DFT results

monoclinic HfO2 (space group P21/c), W on Hf's site next to interstitial O, charge -1, spin 1/2, about C1 symmetry, nucleus: Hf with 7 O at 2.03 to 2.32 Å, 3.4 Å from the atom with the most spin, mean of 2 alike
functional: HSE06
net unpaired spin inside the atomic Voronoi polyhedron: 0.002 electrons
atomic d spin population ρd (PAW sphere): 0.001 electrons

4H-SiC, (P_Si–B_C) defect complex, 4H polytype, charge +1, spin 1/2, on the quasi-cubic site of C and the quasi-cubic site of Si, about C1 symmetry, nucleus: P with 3 C at 1.82 Å and 1 B at 1.87 Å, part of the defect, 1.87 Å from the atom with the most spin
functional: PBEsol on HSE06 geometries
net unpaired spin inside the atomic Voronoi polyhedron: 0.007 electrons